When the reaction PH2* → PH* + H* (decomposition of an adsorbed fragment; the group's H moves to a surface Al atom that is two bonds from its site, and its P atom bonds to a surface As atom that is three or more bonds from its site) at two bonded surface atoms (Al-PH2 and As-H) on AlAs(110), otherwise clean (lateral cell size 1.36 nm²) is calculated with r²SCAN+rVV10 (remark: its k-points omit Γ, so the gap may be too wide), the highest occupied orbital energy E_HOMO of the unreacted slab (vacuum level at zero) is -5.87 eV and the lowest unoccupied energy level of the starting slab with respect to vacuum is -3.97 eV.
When the reaction (CH3)3CNH2* → CH3C(CH2)(CH3)NH2* + H* on Mo(110) precovered with 1.1 PhMe per nm² (1.75 nm² cell) is calculated with r²SCAN+rVV10//rev-vdW-DF2 (remark: the same calculation in rev-vdW-DF2 missed its lab check on clean surfaces' barriers; any barrier to entering the layer is left out), the transition-state energy referenced to the vapour-phase reactant is -0.61 eV.
We ran r2SCAN on the F-43m GaSb host with magnesium incorporated at 1.56% of the gallium lattice positions (2.7×10²⁰ cm⁻³) (periodic doping with neutral atoms, cell held at the pristine r2SCAN+rVV10 size and shape) (remark: not checked against measurements) and found that its calculated energy gap change attributable purely to doping-induced lattice strain is -0.016 eV.
When an O atom (bonded to 1 In and 2 Ga at 1.85 to 2.13 Å) in amorphous In-Ga-Zn-O (In:Ga:Zn = 2:3:1) (no defects, quench #8) is calculated with LAK on r²SCAN geometries (remark: such values missed their lab check; a learned potential made the glass), the ¹⁷O NMR quadrupolar coupling parameter C_Q is 4.87 MHz.
We ran optB88-vdW//rev-vdW-DF2 on the reaction HI* → H* + I* on Ru(0001) precovered with 1.9 (Cp) per nm² (lateral cell area: 1.59 nm²) (remark: the same calculation in rev-vdW-DF2 missed its lab check on clean surfaces' barriers; any barrier to entering the layer is left out) and found that its transition-state energy referenced to the vapour-phase reactant is -0.46 eV.
When a defect pair of a tin substitutional on indium and a zinc substitutional on indium in bixbyite In2O3 (Ia-3, cubic) (charge +1, spin 1/2, on the In site with 6 O at a mean 2.19 Å and the In site with 6 O at a mean 2.19 Å, about C1 symmetry, nucleus: In with 6 O at 2.12 to 2.29 Å, 4.79 Å from the atom with the most spin) is calculated with PBEsol on HSE06 geometries (remark: a lower, rearranged state exists; the isotropic part lacks core polarization), the isotropic part of the ¹¹⁵In hyperfine interaction is -62.1 MHz and the ¹¹⁵In anisotropic HF coupling A_aniso (A∥ = A_iso + 2A_aniso) is 2.78 MHz.
We ran r²SCAN-D4 on a saddle from the learned potential OrbMol-v2 on the gas-phase abstraction Rh(cod)Cp + Br → Rh(cyclo[CH2CH2CHCHCH2CHCHCH])Cp + HBr (cod: 1,5-cyclooctadiene) (remark: not checked against measurements; DFT didn't confirm this saddle) and found that its TS electronic energy relative to isolated reactants (doublet surface) is -58.1 kJ/mol.
We ran HSE06 on r²SCAN geometries on He_i at the 30° Shockley partial in Si (Fd-3m, cubic) (Burgers vector 1/6⟨112⟩, line along ⟨110⟩, glide plane (111), core structure: glide set, with its core atoms paired along the line, one defect per 15.4 Å of line) (remark: the same calculation in r2SCAN missed its lab check) and found that its defect–dislocation binding energy at EF = EV + 0.16 eV, positive for attraction is 0.68 eV and its defect–dislocation binding energy at EF = EV + 1.11 eV, positive for attraction is 0.68 eV.
We ran r²SCAN-D4//ωB97X-D3(BJ) on the reactant complex (RC) of the protolysis ScCl2I(g) + HI(g) → ScClI2(g) + HCl(g) (S = 0) (remark: not checked against measurements) and found that its ΔH_298 with respect to the isolated reactants is -56.6 kJ/mol.
When the reaction Cl* + H* → HCl(g) (recombinative desorption) at two top atoms that face each other across a trough (Al-Cl and Sb-H) on otherwise bare AlSb(110) (lateral cell area of 1.61 nm²) is calculated with RPBE//r²SCAN+rVV10 (remark: not checked against measurements), the E_rxn to fully separated products is 0.86 eV.
We ran r2SCAN on the Cu_Rh-N_i pair in Rh (Fm-3m, cubic) (108-site supercell, pair separation 4.26 Å, 1 common host neighbor, N coordinated by 6 Rh) and found that its relaxation volume change ΔV_rel on pairing is -0.2 Å3, its largest shift in position of any host atom is 0.13 Å, its Cu Bader charge is 0.23 e, its closest Cu-Rh contact is 2.62 Å, its displacement of Cu from the ideal lattice site is 0.03 Å and its N Bader charge is -0.88 e.
When the reaction Ge2H6(g) → Ge2H5* + H* (dissociative adsorption; Ge2H5 goes to the Ge adatom and H to the Ge rest atom) at an adatom and the nearest rest atom (bare Ge and bare Ge) on clean Ge(111) 2×2 surface with Ge adatoms (lateral cell area of 1.66 nm²) is calculated with HSE06-D3(BJ)//r²SCAN+rVV10 (remark: r2SCAN+rVV10 missed its lab check on barriers; a lower path may exist), the Ea from the adsorbed state is 1.06 eV, the TS energy vs. separated reactants is 0.50 eV, the reverse activation energy is 1.90 eV and the overall kinetic barrier (largest cumulative energy climb between any state and a later one) is 1.06 eV.
When Y,H-codoped polar orthorhombic Hf0.5Zr0.5O2 (Pca2₁) with Y on 3.12% of cation sites and H on 1.56% of anion sites (zero stress, single Zr16Hf15YO63H SQS, homogeneous polarization switching via Pbcm, O ions crossing the cation planes) is calculated with HSE06 on r²SCAN+rVV10 geometries, the calculated band gap (at the transition state) is 5.69 eV.
When GaN:Zn,Ti (8.33 and 8.33 cat%, respectively), layered hexagonal structure with the layers fixed flat (in-plane lattice fixed to that of wurtzite (0001) at +2% biaxial strain, one Ga40Zn4Ti4N48 special quasirandom structure) is calculated with r²SCAN+rVV10, the effective CN of N is 3.3 and the average bond length of N is 1.905 Å.
We ran PBEsol on HSE06 geometries on a zirconium substitutional on hafnium in ferroelectric orthorhombic HfO2 (charge -1, spin 1/2, about C1 symmetry, nucleus: O with 3 Hf at 2.12 to 2.24 Å and 1 Zr at 2.22 Å, 2.22 Å from the atom with the most spin) (remark: the electron may be partly the host's own) and found that its ¹⁷O isotropic hyperfine coupling constant is -3.34 MHz, its ¹⁷O dipolar hyperfine coupling T (A∥ = a_iso + 2T) is -4.90 MHz, its eQV_zz/h at the ¹⁷O nucleus is 1.13 MHz and its atomic spin population (Voronoi partitioning) is 0.065 electrons.
When SiMe3(NHSiMe3) adsorbed on chlorinated rutile TiO2(110), with 2.6 terminal Cl and 2.6 bridging Cl per nm² (non-dissociative adsorption, θ = 0.87 nm⁻²) is calculated with r²SCAN+rVV10 (remark: not checked against measurements; depends on the slab's thickness), the adsorption energy (negative if bound) is -0.90 eV.
We ran TASK on a Ga vacancy near the Al2O3/In0.5Ga0.5As(110) interface (distance into In0.5Ga0.5As from interface 1 of 1.0 Å, interface 1 being the upper (110) face of In0.5Ga0.5As against Al2O3, neighbours 3 As + 1 O) (remark: one site in one model; one charge is only metastable; includes a wider rearrangement of the stack; not converged with the cell's size; the same calculation in HSE06 missed its lab check) and found that its Fermi level position above the In0.5Ga0.5As VBM where the stable charge state changes between 0 and -1 is -0.23 eV and its Fermi level position above the In0.5Ga0.5As VBM where the stable charge state changes between -1 and -3 is 0.89 eV.
We ran r2SCAN on an additional titanium atom in the amorphous Si4O5N2 matrix (lowest-energy site per supercell, averaged over supercells) (remark: not checked against measurements; a learned potential made the glass) and found that its donor level (+1/0) above Ev is 2.01 eV.
When a Si vacancy near the interface of Si2N2O on Si(001) (3.5 Å into the Si from interface 2, at a site bonded to 4 Si, Fermi level at the VBM of Si, against Si) is calculated with HSE06 (remark: one site in one model; a nearby site is lower; a lower state of another sort isn't counted; includes a wider rearrangement of the stack; not converged with the cell's size; not checked against measurements), the ΔHf (q = 0) is 2.54 eV.
When an O atom (bonded to 1 In and 3 Ga; to 1 In and 2 Ga without the defect; 3.67 Å from the defect) at interstitial H (charge -1; as a hydroxyl; nearest metals Ga at 2.6 Å, In at 2.7 Å, Ga at 2.8 Å, Ga at 3.1 Å and Ga at 3.2 Å) in amorphous In-Ga-O with In:Ga = 1:5 is calculated with LAK on r²SCAN geometries (remark: such values missed their lab check; a learned potential made the glass; metals trap two of the electrons, and in HSE06 such forms are almost never as stable as charge +1; includes a lasting rearrangement of the glass), the ¹⁷O NMR quadrupolar coupling parameter C_Q is -1.98 MHz.
When an isolated F adatom on a 1T-HfSe2 monolayer is calculated with transition-state theory on rev-vdW-DF2 with r²SCAN+rVV10's prefactor (remark: the same calculation in r2SCAN+rVV10 missed its lab check on barriers), the rate constant k_hop(25 °C) per path, easiest direction is 0.16 s⁻¹, the rate constant k_hop(100 °C) per path, easiest direction is 80 s⁻¹, the rate constant k_hop(250 °C) per path, easiest direction is 97000 s⁻¹ and the rate constant k_hop(400 °C) per path, easiest direction is 5e+06 s⁻¹.
When a defect pair of an indium substitutional on zinc and an interstitial hydrogen atom in sphalerite ZnSe (defect charge 0, point group C3v) is calculated with PBEsol at r²SCAN's lattice, the bond length r(H–In) at the defect centre (64-site cell, one-point Brillouin-zone sampling) is 1.818 Å.
We ran r²SCAN+rVV10 on HfO2, tetragonal, S.G. P42/nmc, cation sites 3.12% La and 3.12% V (zero external stress, random alloy modelled by one Hf30LaVO64 SQS) (remark: not checked against measurements; the tetragonal cell is distorted, and is tetragonal only on average) and found that its VRH bulk modulus is 201 GPa and its isotropic aggregate shear modulus, (GV + GR)/2 is 43 GPa.
When an O atom (bonded to 4 In and 1 Ga at 2.22 to 2.39 Å) in amorphous In-Ga-O with In:Ga = 2:1 (no defects, quench #7) is calculated with LAK on r²SCAN geometries (remark: such values missed their lab check; a learned potential made the glass), the ¹⁷O NMR quadrupolar coupling parameter C_Q is 1.98 MHz.